Simulation summary

Crystal, Space group, System, Method, Remark, Calculated gap between filled and empty levels [eV]
2H-barium nickel trioxide, P63/mmc, "Ge replacing O, substitution level 1/18", PBEsol, "doubtful: the moment doesn't fit the electron count, so bands are partly filled on this k-mesh", 0.000
In8P5Sb3, P1, "As substituting for Sb (site 1 of 3), 1 in 6", PBEsol, doubtful: it relaxed to a cell whose proportions differ from the given one's by over 8%, 0.000
Bi2STeCl2, P3m1, "Sb replacing Te, Sb doping level: 25%", r2SCAN0, -, 0.000
Pb5Sn3S4Se4, Pmm2, "Ga replacing Sn (site 3 of 3), substitution level 1/6", PBEsol, -, 0.000